BiBaSbO6 [P312]
functional: PBEsol
me*: 0.48 m_e

CuYLaGe [Amm2]
functional: optB88-vdW
remark: doubtful: it includes the strain energy of another functional's geometry
ΔEf: -0.54 eV per atom

In4HgSb4Se [R3m]
functional: HSE06
calculated bandgap energy: 0.17 eV

PtTiSi [P-62m]
functional: PBEsol
ΔEf: -1.03 eV per atom

Ag2Lu [I4/mmm]
functional: r2SCAN
crystallographic density Dx: 10.79 g/cm3
nearest-neighbor distance averaged over all atoms: 2.972 angstrom
lattice constant a: 3.633 angstrom
c lattice constant: 9.113 angstrom
⟨dNN⟩ (Lu site, 10-fold coordination): 3.000 angstrom
measured: a = 3.628, c = 9.113 Å (MoSi2 type)

MoTaSi2 [Pmm2]
functional: PET-MAD-S 1.6 (machine-learned potential)
remark: doubtful: it relaxed to a cell whose proportions differ from the given one's by over 8%
ΔEf: -0.23 eV per atom

BaSbAuTe3 [P2_1/m]
functional: PET-OMAD-S (machine-learned potential)
VRH shear modulus G: 15.56 GPa
Hill-averaged Young's modulus: 39.51 GPa
Hill-averaged Poisson ratio: 0.270
polycrystalline longitudinal sound velocity: 2.629 km/s
S-wave velocity of the polycrystalline material: 1.476 km/s
elastic-constant Debye temperature TD: 153.2 K

NbTaHf2SiGe [C2/c]
functional: PBEsol
remark: doubtful: it relaxed to a cell whose proportions differ from the given one's by over 8%
ΔEf: -0.68 eV per atom

SrBa2O3 [Cmcm]
functional: PBEsol
remark: doubtful
me*: 0.61 m_e

Cu2AuBa2 [R-3m]
functional: PBEsol
ΔEf: -0.16 eV per atom

HgZnS2 [Pna21], -1% biaxial strain in the (001) plane
functional: Stillinger-Weber (force field)
wavenumber of the lowest-lying optical phonon at the Brillouin zone centre (negative if imaginary): 58.33 1/cm

V2WS5Te [Cm], constrained to the WMo2S5Te lattice
functional: HISS
maximum site-projected spin moment: 1.438 μ_B

CuNa3Cl4 [I-42m]
functional: r2SCAN
C33: 23.95 GPa
C44: 6.31 GPa
Hill-averaged Poisson ratio: 0.430
polycrystalline longitudinal sound velocity: 3.643 km/s
S-wave velocity of the polycrystalline material: 1.275 km/s
elastic-constant Debye temperature TD: 144.9 K

B3 BeTe
functional: OFR2
ΔEf: -0.44 eV per atom

Y3Au2Ag [P4/mmm]
functional: PET-MAD-S 1.6 (machine-learned potential)
wavenumber of the lowest-lying optical phonon at the Brillouin zone centre (negative if imaginary): 45.51 1/cm

ZnCaLi2Sb2 [P-4m2]
functional: PET-OMat-S (machine-learned potential)
VRH shear modulus G: 15.69 GPa
Hill-averaged Young's modulus: 40.84 GPa
C11: 58.81 GPa
C12: 21.42 GPa
C13: 21.79 GPa
C33: 60.83 GPa